Formula & Case & Theory & Remark & net growth per cycle (GPC) of Rh at 100 °C [atoms/nm²] \\
\hline
thermal ALD of Rh on Rh(211) from Rh(C2H4)2(acac), then O2 & doses: 10 Pa for 2 s then 100 Pa for 10 s, with 5 s purges, acac: acetylacetonate & a mean-field microkinetic model on r²SCAN+rVV10//rev-vdW-DF2 (worse than guessing on published processes) & this model missed its lab check; every site acts as a step edge in the model; the model has no sink for the precursor's carbon, so any that stays limits growth; saturation is unsure, as dense layers rebuild the surface; the slab's lower magnetic state isn't used; no growth of Rh, with solid Rh2O3 favoured; that may be false, as this functional puts deposition too far uphill; not yet steady & 0.021 \\